Computed values

formula, space group, measured, theory, result
intermetallic MgAu4Sn, F-43m, -, DFT-r2SCAN, density 12.98 g/cm³; mean distance to the nearest neighbour 2.915 Å; lattice constant a 7.809 Å; mean distance from Au to its 6 nearest neighbours 2.761 Å
ZnHfN2, R-3m, -, DFT-r2SCAN, density 8.227 g/cm³; mean distance to the nearest neighbour 1.906 Å; lattice constant a 3.316 Å; lattice constant c 17.29 Å; shortest distance from Zn to another atom 1.810 Å
zirconium tantalum aluminum carbide (ZrTaAlC), P-6m2, -, DFT-r2SCAN, density 8.266 g/cm³; mean distance to the nearest neighbour 2.400 Å; lattice constant a 3.179 Å; lattice constant c 14.28 Å; shortest distance from Al to another atom 2.865 Å
silver vanadium trioxide, Cm, AgVO3 (orthorhombic): density 5200 kg/m³, DFT-PBEsol, density 3.858 g/cm³; mean distance to the nearest neighbour 1.771 Å; lattice constant a 11.65 Å; lattice constant b 3.100 Å; lattice constant c 5.292 Å; β of the conventional cell 111.3 °
ordered Y3Zn2In0.5Ga0.5, C2/m, -, DFT-r2SCAN, density 5.804 g/cm³; mean distance to the nearest neighbour 3.049 Å; lattice constant a 15.30 Å; lattice constant b 5.085 Å; lattice constant c 8.812 Å; β of the conventional cell 125.1 °
SnPbGe7Si, Cm, -, DFT-r2SCAN, density 5.667 g/cm³; mean distance to the nearest neighbour 2.496 Å; lattice constant a 21.55 Å; lattice constant b 4.136 Å; lattice constant c 5.896 Å; β of the conventional cell 105.9 °
tantalum titanium silicide (TaTiSi), I4/mmm, -, DFT-r2SCAN, density 9.147 g/cm³; mean distance to the nearest neighbour 2.608 Å; lattice constant a 3.611 Å; lattice constant c 14.30 Å; mean distance from the Ta site to its 5 nearest neighbours 2.644 Å
CdZr3N, Pmmm, -, DFT-r2SCAN, density 7.124 g/cm³; mean distance to the nearest neighbour 2.419 Å; lattice constant a 3.325 Å; lattice constant b 4.405 Å; lattice constant c 6.367 Å; mean distance from the Cd site to its 12 nearest neighbours 3.232 Å
La4Ba2S5O3, Cm, -, DFT-r2SCAN, density 4.495 g/cm³; mean distance to the nearest neighbour 2.598 Å; lattice constant a 13.53 Å; lattice constant b 7.958 Å; lattice constant c 8.800 Å; β of the conventional cell 125.9 °
intermetallic Hf2Zn2Sn, Cmmm, -, DFT-r2SCAN, density 10.98 g/cm³; mean distance to the nearest neighbour 2.667 Å; lattice constant a 4.266 Å; lattice constant b 13.35 Å; lattice constant c 3.219 Å; mean distance from the Hf site to its 13 nearest neighbours 3.032 Å
RbIBr, C2/m, -, DFT-r2SCAN, density 3.530 g/cm³; mean distance to the nearest neighbour 3.138 Å; lattice constant a 23.50 Å; lattice constant b 4.842 Å; lattice constant c 4.834 Å; β of the conventional cell 90.43 °
LaHBr2, R3m, -, HSE06+D3, density 4.782 g/cm³; mean distance to the nearest neighbour 2.711 Å; lattice constant a 4.096 Å; lattice constant c 21.49 Å; mean distance from the Br site to its 6 nearest neighbours 3.056 Å
ordered Cd0.5Hg0.5S, R3m, -, DFT-r2SCAN, density 6.089 g/cm³; mean distance to the nearest neighbour 2.553 Å; lattice constant a 4.177 Å; lattice constant c 40.85 Å; mean distance from the S site to its 4 nearest neighbours 2.556 Å
ordered RuGa0.5Al0.5, P4/mmm, -, DFT-r2SCAN, density 9.282 g/cm³; mean distance to the nearest neighbour 2.589 Å; lattice constant a 2.991 Å; lattice constant c 5.975 Å; mean distance from the Ru site to its 8 nearest neighbours 2.589 Å
YCsSTe, R3m, -, DFT-r2SCAN, density 4.651 g/cm³; mean distance to the nearest neighbour 3.071 Å; lattice constant a 4.293 Å; lattice constant c 25.60 Å; mean distance from the Y site to its 6 nearest neighbours 2.950 Å
ordered Al0.5Sc0.5N, C2/m, -, DFT-r2SCAN, density 4.173 g/cm³; mean distance to the nearest neighbour 2.106 Å; lattice constant a 15.76 Å; lattice constant b 3.033 Å; lattice constant c 5.287 Å; β of the conventional cell 109.2 °
MgBaAsCl, P4/nmm, -, DFT-r2SCAN, density 4.078 g/cm³; mean distance to the nearest neighbour 2.888 Å; lattice constant a 4.636 Å; lattice constant c 10.31 Å; mean distance from the Cl site to its 4 nearest neighbours 3.053 Å
barium calcium oxide (Ba2CaO3), C2/c, -, DFT-r2SCAN, density 4.940 g/cm³; mean distance to the nearest neighbour 2.321 Å; lattice constant a 6.363 Å; lattice constant b 11.86 Å; lattice constant c 12.97 Å; β of the conventional cell 94.79 °
KMgVO4, Cmcm, -, DFT-r2SCAN, density 3.180 g/cm³; mean distance to the nearest neighbour 1.868 Å; lattice constant a 5.644 Å; lattice constant b 9.210 Å; lattice constant c 7.165 Å; mean distance from the K site to its 4 nearest neighbours 2.562 Å
molybdenum silicide (Mo2Si), I4/mcm, -, DFT-r2SCAN, density 8.440 g/cm³; mean distance to the nearest neighbour 2.521 Å; lattice constant a 5.933 Å; lattice constant c 4.918 Å; mean distance from the Mo site to its 15 nearest neighbours 2.912 Å
palladium oxide (Pd3O8), R-3, -, DFT-r2SCAN, density 6.141 g/cm³; mean distance to the nearest neighbour 1.644 Å; lattice constant a 6.705 Å; lattice constant c 9.319 Å; mean distance from the Pd site to its 6 nearest neighbours 2.093 Å
Ta3AgAu, I4mm, -, DFT-r2SCAN, density 16.07 g/cm³; mean distance to the nearest neighbour 2.827 Å; mean distance from Au to its 14 nearest neighbours 3.023 Å; mean distance from Ag to its 14 nearest neighbours 3.027 Å
Zn4Hf4Bi3Sb, I4mm, -, DFT-r2SCAN, density 10.86 g/cm³; mean distance to the nearest neighbour 2.854 Å; lattice constant a 6.148 Å; lattice constant c 13.95 Å; mean distance from Bi to its 9 nearest neighbours 3.069 Å; mean distance from Sb to its 9 nearest neighbours 3.036 Å
barium strontium oxide (BaSr2O3), Immm, -, DFT-HSE06, density 5.115 g/cm³; mean distance to the nearest neighbour 2.494 Å; lattice constant a 3.732 Å; lattice constant b 4.986 Å; lattice constant c 12.58 Å; mean distance from the Sr site to its 5 nearest neighbours 2.463 Å